DFT results

formula  symmetry  theory  result
FrAmCl3  I4/mcm  r2SCAN+rVV10  minimum Am–Cl interatomic distance 2.82 angstrom; minimum Fr–Cl interatomic distance 3.61 angstrom
Ba4CrNb3O12  Im-3m  r2SCAN+U  bulk elastic modulus 176 GPa
Ca3LaMn4O12  Pm  r2SCAN+U  single-crystal elastic constant C44 112 GPa; single-crystal elastic constant C55 71.5 GPa; single-crystal elastic constant C66 105 GPa; single-crystal elastic constant C15 3.1 GPa; single-crystal elastic constant C25 -2.2 GPa; single-crystal elastic constant C35 5.6 GPa
Ag4La3Si2  C2/m  r2SCAN meta-GGA  volume-specific absorption cross-section σ_abs/V of a small sphere in H₂O (400–700 nm) 22 μm²/μm³; volume-specific absorption cross-section σ_abs/V of a small sphere in H₂O (700–1350 nm) 5.3 μm²/μm³
orthorhombic Tl-2201  Cmce  r2SCAN+U  magnitude of the spin contribution to the copper magnetic moment in the presence of SOC 0.56 μ_B
MnPd2Pt5  I4/mmm  r2SCAN meta-GGA  magnitude of the spin contribution to the manganese magnetic moment in the presence of SOC 4.06 μ_B; magnitude of the spin contribution to the palladium magnetic moment in the presence of SOC 0.17 μ_B; magnitude of the spin contribution to the platinum magnetic moment in the presence of SOC 0.20 μ_B; total spin moment (SOC included) 5.40 μB per formula unit
CoPt14V  P4/mmm  r2SCAN meta-GGA  mean atomic volume 14.9 Å³ per atom
AmI2·2H2O  C2/c  r2SCAN meta-GGA  electron m* at 5° relative to the a–b plane normal 0.31 m_0; electron mass transverse to that direction 0.27 m_0
KO5OsSr2  Immm  r2SCAN meta-GGA  energy above the hull (EAH) 0.0 meV per atom; crystal binding energy relative to isolated atoms 5.19 eV per atom; crystal density 5.90 g/cm^3; formation energy E_f calculated with spin–orbit coupling (SOC) -2.214 eV per atom
S3SiY  P2_1/c  r2SCAN shifted to the HSE06 gap  energy at which direct absorption first reaches 1 per micrometre 3.32 eV; calculated absorption onset energy minus bandgap 0.27 eV; energy at which direct absorption first reaches 10 per micrometre 3.70 eV; coefficient of direct absorption for 589 nm light 0.00 per μm; maximum theoretical PV efficiency for a 0.5-micrometer-thick absorber (direct absorption only) 1.9 %
La4SiPTe2  P2/m  r2SCAN+rVV10  DOS at EF 0.32 per eV per atom
O4SbTa  Cmc2_1  r2SCAN meta-GGA  splitting of the top two valence bands 0.00 eV